First-principles data

- WRu<sub>3</sub>O<sub>8</sub> (Immm, No. 71): vdW-DF (remark: doubtful: it includes the strain energy of another functional's geometry) ΔE<sub>f</sub> -1.48 eV/atom